DFT results

formula  symmetry  case  functional  result
BaGa₁₂O₁₉  P6₃mc  -  DFT (r2SCAN)  crystal density 6.31 g/cm^3; ΔE vs. competing phases 0 meV per atom; E_coh per atom 4.99 eV/atom
La₅ThW₂O₁₃Cl₅(110) slab  P1̄  -  r2SCAN+rVV10  surface energy per unit area 0.75 J m-2
Y3Ta9O26F  P21/m  -  r2SCANh  volume 12.4 Å³ per atom
ZnHfN₂  P3m1  -  r2SCAN+rVV10  shear modulus μ 93 GPa; elastic modulus (E) 242 GPa
HfNF  Pmmn  -  r2SCAN+rVV10  net magnetization 0.00 μB/atom
Ti₂W₇N₁₀  P4/mmm  -  DFT (r2SCAN)  shear modulus μ 231 GPa; elastic modulus (E) 567 GPa
SiSe  P2₁/c  Hᵢ center  the study of a defect in HSE06 (with r2SCAN+rVV10's lattice and size correction)  E_C − E_D (HSE06) 0.61 eV; E_A − E_VBM of the defect (HSE06) 0.36 eV; HSE06 trap depth of the deepest defect level, relative to the nearest band edge 0.36 eV; H⁺ interstitial formation energy at the valence band edge with respect to gas-phase H₂ (HSE06 hybrid functional) 1.42 eV
CsBaAu3  Pmma  -  DFT (r2SCAN)  enthalpy of formation -0.61 eV/atom